Formula & Symmetry & System & Method & Remark & Result \\
\hline
orthorhombic Ag$_{2}$NiSn & #31 & -2.4% biaxial strain in the (010) plane & PET-OMat-S (machine-learned potential) & - & E$_{strained}$ − E$_{unstrained}$ 3.370 meV/atom; mean in-plane stress σ$_{∥}$ (positive = tensile) -0.895 GPa \\
monoclinic ordered GeS$_{0.5}$Se$_{1.5}$ & #5 & -0.8% uniaxial strain along [001] & PBE & - & E$_{strained}$ − E$_{unstrained}$ 0.117 meV/atom; axial stress under uniaxial loading (tensile positive) -0.163 GPa \\
trigonal Hf$_{3}$ZrS$_{3}$Se$_{5}$ & #156 & +3.6% biaxial strain in the (0001) plane & PET-OMAD-S+D3(BJ) (machine-learned potential) & - & E$_{strained}$ − E$_{unstrained}$ 22.45 meV/atom; mean in-plane stress σ$_{∥}$ (positive = tensile) 4.446 GPa \\
rhombohedral ZnIn$_{2}$SiO$_{6}$ & #148 & +1% biaxial strain in the (0001) plane & PET-MAD-S 1.6 (machine-learned potential) & - & E$_{strained}$ − E$_{unstrained}$ 2.898 meV/atom; mean in-plane stress σ$_{∥}$ (positive = tensile) 4.402 GPa \\
HfZrO4 & P-4m2 & +0.5% biaxial strain in the (001) plane & PBEsol & - & E$_{strained}$ − E$_{unstrained}$ 0.887 meV/atom; mean in-plane stress σ$_{∥}$ (positive = tensile) 2.920 GPa \\
Na2LiClBr2 & P3m1 & -1% biaxial strain in the (0001) plane & PBE & - & E$_{strained}$ − E$_{unstrained}$ 0.700 meV/atom; mean in-plane stress σ$_{∥}$ (positive = tensile) -0.442 GPa \\
orthorhombic Ge$_{2}$N$_{2}$O & #36 & +1% uniaxial strain along [010] & PBEsol & - & E$_{strained}$ − E$_{unstrained}$ 0.434 meV/atom; axial stress under uniaxial loading (tensile positive) 1.322 GPa \\
Ti$_{3}$Se$_{5}$S & - & 2D form, +1% biaxial strain in its plane & PET-MAD-S 1.6 (machine-learned potential) & - & E$_{strained}$ − E$_{unstrained}$ 1.888 meV/atom; mean in-plane 2D stress (positive = tensile) 0.829 N/m \\
rhombohedral K$_{4}$ZnP$_{2}$ & #166 & +3% shear strain between [0001] and [1-100] & r²SCAN & - & E$_{strained}$ − E$_{unstrained}$ 0.488 meV/atom; shear stress 0.155 GPa \\
epsilon-iron monosilicide & - & +1.6% biaxial strain in the (001) plane, other dimensions held & r²SCAN & - & E$_{strained}$ − E$_{unstrained}$ 9.335 meV/atom; mean in-plane stress σ$_{∥}$ (positive = tensile) 8.562 GPa \\
Co2NiSi6 & I4/mmm & +2% biaxial strain in the (100) plane, other dimensions held & PET-OMat-S (machine-learned potential) & - & E$_{strained}$ − E$_{unstrained}$ 9.651 meV/atom; mean in-plane stress σ$_{∥}$ (positive = tensile) 5.755 GPa \\
orthorhombic ordered Hf$_{0.25}$Zr$_{0.75}$O$_{2}$ & #38 & +1.5% biaxial strain in the (001) plane & PET-OMAD-S+D3(BJ) (machine-learned potential) & - & E$_{strained}$ − E$_{unstrained}$ 8.363 meV/atom; mean in-plane stress σ$_{∥}$ (positive = tensile) 8.092 GPa \\
tetragonal LaGdCuO$_{4}$ & #107 & -1.5% biaxial strain in the (001) plane & MACE-MPA-0 (machine-learned potential) & - & E$_{strained}$ − E$_{unstrained}$ 6.469 meV/atom; mean in-plane stress σ$_{∥}$ (positive = tensile) -5.110 GPa \\
zincblende cadmium sulfide & #216 & -1.5% uniaxial strain along [001] & PET-OMAD-S (machine-learned potential) & - & E$_{strained}$ − E$_{unstrained}$ 0.409 meV/atom; axial stress under uniaxial loading (tensile positive) -0.356 GPa \\
tetragonal ordered Cd$_{0.5}$Hg$_{0.5}$Se & #115 & -1.5% biaxial strain in the (001) plane & PBE & - & E$_{strained}$ − E$_{unstrained}$ 1.765 meV/atom; mean in-plane stress σ$_{∥}$ (positive = tensile) -0.602 GPa \\
wurtzite GaSb & P63mc & -1% uniaxial strain along [11-20] & r²SCAN & doubtful: the cell may not be fully relaxed & E$_{strained}$ − E$_{unstrained}$ 0.965 meV/atom; axial stress under uniaxial loading (tensile positive) -0.822 GPa \\